Simulation summary

[rev-vdW-DF2] reaction IrCp(CO)2* → Ir(cyclo[CCHCHCHCH])(CO)2* + H* on Ir(111) precovered with 3.7 NH per nm², 1.61 nm² cell (remark: the layer has a lower arrangement that the search missed; the layer rearranges into a higher form than its reference, and a lower one may exist; the search may have missed a lower arrangement of the layer): dTS(C-H), breaking bond = 1.46 Å, magnitude of the imaginary frequency at the transition state in the rigid-slab approximation = 719 cm^-1, q_ads(TS), net Bader charge = -0.35 e, ΔZPE‡ (forward) = -0.14 eV
[rev-vdW-DF2] CH2C(CH)CH2(ads) → CH2C(C)CH2(ads) + H(ads) on RuAl(110) with mixed Al/Ru termination: dTS(C-H), breaking bond = 1.61 Å, magnitude of the imaginary frequency at the transition state in the rigid-slab approximation = 759 cm^-1, q_ads(TS), net Bader charge = -1.23 e, ΔZPE‡ (forward) = -0.09 eV
[rev-vdW-DF2] reaction Ru(dmpd)2* → Ru(CH3C(CH)CHC(CH2)CH3)(dmpd)* + H* on Ru(10-15) precovered with 5.9 O per nm², 1.69 nm² cell, dmpd: 2,4-dimethylpentadienyl (remark: the layer rearranges into a higher form than its reference, and a lower one may exist; the search may have missed a lower arrangement of the layer): dTS(C-H), breaking bond = 1.57 Å, magnitude of the imaginary frequency at the transition state in the rigid-slab approximation = 939 cm^-1, q_ads(TS), net Bader charge = -0.41 e, ΔZPE‡ (forward) = -0.15 eV
[rev-vdW-DF2] the reaction Rh(CH2CHCH2)2* + O* → Rh(CH2CHCH2)(CH2CHCH)* + OH* on Rh(100): dTS(C-H), breaking bond = 1.34 Å, H···O distance in the TS geometry (bond making) = 1.31 Å, magnitude of the imaginary frequency at the transition state in the rigid-slab approximation = 1418 cm^-1, q_ads(TS), net Bader charge = -0.77 e, ΔZPE‡ (forward) = -0.10 eV
[rev-vdW-DF2] the reaction Ta(CH3)3Cl2* → Ta(CH2)(CH3)2Cl2* + H* on Al-terminated Al3Ta(110) precovered with 17.9 Ta per nm², 1.4 nm² cell: dTS(C-H), breaking bond = 1.54 Å, magnitude of the imaginary frequency at the transition state in the rigid-slab approximation = 1031 cm^-1, q_ads(TS), net Bader charge = -1.94 e, ΔZPE‡ (forward) = -0.14 eV
[rev-vdW-DF2] elementary step CH4* → CH3* + H* on the Al/Cu-terminated θ-CuAl2(101) surface: dTS(C-H), breaking bond = 1.61 Å, magnitude of the imaginary frequency at the transition state in the rigid-slab approximation = 1061 cm^-1, q_ads(TS), net Bader charge = -0.54 e, ΔZPE‡ (forward) = -0.17 eV
[rev-vdW-DF2] CH3(ads) → CH2(ads) + H(ads) on CoSi2(110) with mixed Co/Si termination: dTS(C-H), breaking bond = 1.83 Å, magnitude of the imaginary frequency at the transition state in the rigid-slab approximation = 622 cm^-1, q_ads(TS), net Bader charge = -0.85 e, ΔZPE‡ (forward) = -0.13 eV
[rev-vdW-DF2] the reaction HCOOH* → COOH* + H* on Mo(110) precovered with 10.7 CO per nm², 1.12 nm² cell (remark: the barrier may be too high, as the path starts above the reactants' lowest state): dTS(C-H), breaking bond = 1.52 Å, magnitude of the imaginary frequency at the transition state in the rigid-slab approximation = 691 cm^-1, q_ads(TS), net Bader charge = -0.75 e, ΔZPE‡ (forward) = -0.18 eV
[rev-vdW-DF2] the reaction CH4* → CH3* + H* on Si-terminated tetragonal MoSi2(112) precovered with 6.5 CH3 per nm², 1.24 nm² cell (remark: the layer has a lower arrangement that the search missed; the surface itself rearranges; may include a further rebuilding of the surface): dTS(C-H), breaking bond = 1.52 Å, magnitude of the imaginary frequency at the transition state in the rigid-slab approximation = 1342 cm^-1, q_ads(TS), net Bader charge = -0.49 e, ΔZPE‡ (forward) = -0.13 eV
[rev-vdW-DF2] reaction Ni(iPr-dad)2* → Ni(CH3CH(CH3)NCHCHNC(CH3)CH3)(iPr-dad)* + H* on Al/Ni-terminated NiAl(110) precovered with 1.8 CH3CH(CH2)CH3 per nm², 1.64 nm² cell, iPr-dad: 1,4-diisopropyl-1,4-diazabutadiene: dTS(C-H), breaking bond = 1.95 Å, magnitude of the imaginary frequency at the transition state in the rigid-slab approximation = 231 cm^-1, q_ads(TS), net Bader charge = 0.01 e, ΔZPE‡ (forward) = -0.18 eV
[rev-vdW-DF2] Pt(CH2CHCH2)2* + O* -> Pt(CH2CHCH2)(CH2CCH2)* + OH* on Pt (111): dTS(C-H), breaking bond = 1.31 Å, H···O distance in the TS geometry (bond making) = 1.28 Å, magnitude of the imaginary frequency at the transition state in the rigid-slab approximation = 1199 cm^-1, q_ads(TS), net Bader charge = -0.31 e, ΔZPE‡ (forward) = -0.15 eV
[rev-vdW-DF2] CH3CHCH_ads → CH2CHCH_ads + H_ads on aluminum-terminated Ni2Al3(10-11): dTS(C-H), breaking bond = 1.69 Å, magnitude of the imaginary frequency at the transition state in the rigid-slab approximation = 988 cm^-1, q_ads(TS), net Bader charge = -2.66 e, ΔZPE‡ (forward) = -0.19 eV
[rev-vdW-DF2] reaction ScCp2Cl* → Sc(cyclo[CCHCHCHCH])CpCl* + H* on Al/Sc-terminated Al3Sc(111) precovered with 6.9 Cl per nm², 2.03 nm² cell: dTS(C-H), breaking bond = 1.39 Å, magnitude of the imaginary frequency at the transition state in the rigid-slab approximation = 1051 cm^-1, q_ads(TS), net Bader charge = -0.80 e, ΔZPE‡ (forward) = -0.19 eV
[rev-vdW-DF2] reaction NiCp(NO)* → Ni(cyclo[CCHCHCHCH])(NO)* + H* on Si-terminated NiSi2(111) precovered with 15.6 Si per nm², 1.15 nm² cell (remark: the surface itself rearranges): dTS(C-H), breaking bond = 1.68 Å, magnitude of the imaginary frequency at the transition state in the rigid-slab approximation = 1085 cm^-1, q_ads(TS), net Bader charge = -2.49 e, ΔZPE‡ (forward) = -0.20 eV
[rev-vdW-DF2] the reaction CH3CH(CH3)NCCH2* → CH3C(CH3)NCCH2* + H* on Ni/Si-terminated NiSi(010) (axes b < a < c): dTS(C-H), breaking bond = 1.60 Å, magnitude of the imaginary frequency at the transition state in the rigid-slab approximation = 618 cm^-1, q_ads(TS), net Bader charge = -1.56 e, ΔZPE‡ (forward) = -0.16 eV